Simulation summary

Crystal & Space group & Method & Absorption cross section per unit volume of a small sphere in water from 400 to 700 nm [μm²/μm³] & Absorption cross section per unit volume of a small sphere in water from 700 to 1350 nm [μm²/μm³] \\
\hline
B2 HfPt & Pm-3m & r²SCAN & 35 & 3.8 \\